Simulation summary

crystal & theory & remark & ΔE of reaction with adsorbates at infinite separation [eV] \\
\hline
the reaction AlH(N(CH3)3)* → AlH* + N(CH3)3* on Al-terminated D023-ZrAl3(110) & optB88-vdW//rev-vdW-DF2 & this method puts whole depositions too far uphill & -0.08 \\